Simulation summary

Crystal; Space group; Case; Theory; Remark; Result
AuCrTe2; R-3m; (11-20) surface, 7.9 Å film; HSE12s; -; largest spin moment on one atom 3.738 μB
Ba2Au2Sn; Immm; -; GGA-PBEsol; -; volume 29.1 Å³ per atom
orthorhombic Pd7SnP2; No. 69; -; PET-OMat-S (machine-learned potential); -; bulk modulus 147 GPa
Y3SeS2; P-3m1; Sc substituting for Y (next to 6 S), 1 in 12; r2SCAN+SOC; -; density of states within about 0.4 eV of the Fermi level 0.476 states/eV per atom
hexagonal La3RhIn3Sn2 (10-10); No. 189; 6.6 Å thin film; r²SCAN; -; "mean distance to the nearest neighbour 2.928 Å; distance between the film's outermost nuclei 5.001 Å; shortest distance between two atoms 2.734 Å"
D019 Fe3Ga (10-10); -; 8.8 Å thin film; r²SCAN; doubtful: it includes the strain energy of another functional's geometry; surface energy 1.79 J/m²
Mn3Al9Si; P63/mmc; Mg substituting for Mn, 1 in 6; r²SCAN; -; substitution energy 2.35 eV
tetragonal Rb2TeAt6 (1 0 1); No. 87; 20.2 Å thin film; HSE; -; calculated band gap 1.73 eV
orthorhombic NaCN4H3O; No. 51; substitutional B on the C site, 1 in every 4 substituted; HSE06+D3; -; "calculated widest gap near the Fermi level 2.961 eV; calculated gap between filled and empty levels 1.858 eV; net spin moment of the cell 1 μB; largest spin moment on one atom 0.152 μB"
Bi2Te3-type indium(III) telluride; -; substitutional Ga on the In site, 1 in every 14 substituted; BEEF-vdW; -; density of states within about 0.4 eV of the Fermi level 0.378 states/eV per atom
monoclinic CsKMgPb; No. 11; substitutional Be on the Mg site, 1 in every 8 substituted; r²SCAN; -; "lattice constant a 7.028 Å; lattice constant b 6.563 Å; lattice constant c 7.840 Å; mean distance from the doped site to its 2 nearest neighbours 2.484 Å; change in volume per atom -2.369 %"
hexagonal RhCo4; No. 187; -; LDA; -; "density of states within about 0.4 eV of the Fermi level 1.243 states/eV per atom; spin polarisation near the Fermi level -21.00 %; largest spin moment on one atom 1.726 μB"